[r2SCAN+rVV10] SnF4(001), reaction Sn* + 4 F* + 3 HCOOH(g) → Sn vacancy + SnF(HCOO)3(g) + 3 HF(g) at a top Sn atom (originally bonded to 6 F), 1.65 nm² cell (remark: this method missed its lab check on which materials etch): overall reaction energy, normalized per atom removed = 3.94 eV
[r2SCAN+rVV10] AlF3 (bulk) (R-3c), etch reaction AlF3(s) + iPrOH(g) → AlF2(OiPr)(g) + HF(g): overall reaction energy, normalized per atom removed = 3.90 eV